Calculated properties

A Si atom (bonded to 1 H at 1.83 Å and 4 C at 1.89 to 1.94 Å; bonded to the added H; 3.8 Å into the 4H-SiC from the interface) at interstitial H (charge -1; 3.7 Å into the 4H-SiC from the interface) in a stack of nitrided SiO2 on 4H-SiC(11-20) was studied in PBEsol ΔSCF on HSE06 geometries (remark: atoms' shifts narrowly missed their lab check; one small model of the interface; the frozen core made Si's shifts 12% too large in test molecules), where its Si 2p binding energy shift with respect to the same atom without the defect equals -0.55 eV, its Si 2p ΔBE, initial-state part (with defect minus without, same atom) equals -0.49 eV and its screening part of the defect-induced Si 2p core-level shift (same atom, with vs. without the defect) equals -0.06 eV.
nitrogen on the oxygen site near the interface of a-SiO2 on a-InGaZnO4 (6.5 Å from interface 1 in a-InGaZnO4, coordinated by 1 Ga, 1 In and 1 Zn) was studied in HSE06 hybrid DFT (remark: one site in one model; includes a wider rearrangement of the stack; not converged with the cell's size; an unsure charge correction; this method missed its lab check), where its Hubbard U of the defect level, U_eff, with q = +3 as the middle charge state equals -0.63 eV.
Within r2SCAN+rVV10, wurtzite ZnS with Ca on 4.17% of the cation sites (stress-free, one quasi-random Zn46Ca2S48 cell) is found to have an average QTAIM atomic charge of Zn of 0.97 e, an average QTAIM atomic charge of Ca of 1.50 e and an average QTAIM atomic charge of S of -0.99 e.
The band of the umbrella of CH3 bonded to Si (one mode per cell) at the reacting site after the step SiHMe3 → SiMe3* + H* on bare Ru(0001) (1.0 nm² cell) was studied in rev-vdW-DF2 (remark: not checked against measurements; the product may have lower forms), where its IR intensity per cell with the field normal to the surface equals 1.0 km/mol.
Within HSE06 on r2SCAN geometries, Ge:V (Fd-3m, 3.12 at.% substitutional, N_V = 1.4×10²¹ cm⁻³) (neutral dopants in a periodic supercell, undoped r2SCAN lattice parameters, without SOC, CBM taken at L) (remark: this method missed its lab check) is found to have a shift of the absorption onset to higher energy on adding as many holes to the rigid bands of the undoped host of 0.883 eV, an optical hole mass with E_F shifted rigidly in the undoped host bands to give the same hole count of 0.318 m_0 and an unscreened plasma energy of the undoped host in the rigid-band approximation at the same hole concentration of 2.44 eV.
The reaction O(surface) + 2 HCl(g) → 2 Cl(surface) + H2O(g) on Cl-substituted α-quartz SiO2(0001) (4.9 O nm⁻² removed from the clean siloxane surface, 2 Cl added per O removed) (1.44 nm² supercell) was studied in (RPA+rSE)@PBEsol//r2SCAN+rVV10 (remark: not checked against measurements; a rebuilt layer, which a real surface needn't reach), where its average reaction energy from zero to this coverage equals -0.16 eV.
Within RPBE ΔSCF on r2SCAN+rVV10 geometries, a surface O atom (bonded to 3 W, and to Si of the adsorbate; 0.3 Å above the adsorbate-free surface's top heavy atom) beside the adsorbed product of the step SiMe3(NMe2) → SiMe3* + NMe2* on W(110), with half a layer of O in threefold hollows (2×1) (coverage 0.88 per nm²) (remark: its lab check passed, but had no case like this; the product may have lower forms) is found to have an E_B(O 1s) (E_F = 0, calibrated to one experimental line) of 531.73 eV.
Within r2SCAN on HSE06 geometries, a La-on-Hf substitution adjacent to a Zr-on-Hf substitution in monoclinic HfO2 (charge +2, spin 3/2, about C1 symmetry, nucleus: Zr with 7 O at 2.05 to 2.19 Å, part of the defect, 7.86 Å from the atom with the most spin) (remark: the isotropic part lacks core polarization; in a test radical the isotropic part was over 25% off the all-electron value) is found to have a b(⁹¹Zr) (axial hf coupling, A∥ = a + 2b) of -0.18 MHz.
Interstitial W in cubic BAs (space group F-43m) (neutral) was studied in HSE06 (partly with r2SCAN force constants) + T-matrix and Boltzmann transport (remark: the same calculation in r2SCAN missed its lab check; from a small supercell, whose images affect the defect strongly), where its phonon thermal conductivity at 300 K and a defect density of 1 × 10¹⁷ cm⁻³ equals 1530 W/mK, its k_L (300 K, defect conc. 1e18 cm⁻³) equals 1020 W/mK, its κ_L at 300 K with 1 × 10¹⁹ defects/cm³ equals 303 W/mK and its κ_latt(300 K) at a defect concentration of 1×10²⁰ cm⁻³ equals 75.4 W/mK.
Within rev-vdW-DF2 with HSE06 band edges, Li on In's site in InAl3As4 (space group P-43m) (an ordered alloy, with the pure elements as reservoirs) (remark: not checked against measurements) is found to have an energy of defect formation with the Fermi level at the gap centre of 0.29 eV and a thermodynamically stable charge state at E_F = E_VBM + E_g/2 of -2 e.
Mn migration by the vacancy mechanism in W2C (space group P-31m) (on W's site, paired with a vacancy of W) was studied in PBEsol on r2SCAN geometries (remark: not checked against measurements; a lower path may be missing; activation energies built on it missed their lab check), where its E_m along [001] equals 2.64 eV, its upper bound on the 3D migration barrier equals 2.72 eV and its energy of the highest solute–vacancy exchange transition state above the lowest-energy solute–vacancy pair equals 1.82 eV.
Within G0W0 from r2SCAN + r2SCAN+rVV10 relaxation energies, a Ge-on-Cd substitution in ordered Mg0.75Cd0.25Te (space group #215) (chemically ordered alloy) (remark: spin-orbit coupling matters here, and is left out; the host's gap may be too narrow; not converged with the cell's size; not checked against measurements) is found to have an E(2+/+) - E_VBM of 0.94 eV and an E(+/0) - E_VBM of 1.31 eV.